4H-carborundum (No. 186), Vac_C–As_Si, 4H polytype, charge 0, spin 1/2, on the hexagonal site of Si and the quasi-cubic site of C, about Cs symmetry, nucleus: C with 4 Si at 1.88 to 1.89 Å, 1.88 Å from the atom with the most spin
functional: r2SCAN on HSE06 geometries
remark: in a test radical the isotropic part was over 25% off the all-electron value
A_iso(¹³C): 36.8 MHz
dipolar part of the ¹³C hyperfine interaction, (A∥ − A_iso)/2: 3.97 MHz

Si(100)-(2×1):H (one H per dimer atom), reaction Si-H* + TaCl5 → Si-TaCl4* + HCl (ligand exchange on a hydrogen-ended surface), cell area 1.18 nm²
functional: transition-state theory on rev-vdW-DF2//r2SCAN+rVV10
remark: not checked against measurements
decadic logarithm of the rate of passage over the barrier (s⁻¹ per empty site) starting from gas at 1 Torr and 100 °C: -6.3
decadic logarithm of the rate of passage over the barrier (s⁻¹ per empty site) starting from gas at 1 Torr and 200 °C: -4.8
decadic logarithm of the rate of passage over the barrier (s⁻¹ per empty site) starting from gas at 1 Torr and 300 °C: -3.7
decadic logarithm of the rate of passage over the barrier (s⁻¹ per empty site) starting from gas at 1 Torr and 400 °C: -3.0
log10(k/s⁻¹) from the adsorbed state at 100 °C: -3.8
log10(k/s⁻¹) from the adsorbed state at 200 °C: -0.3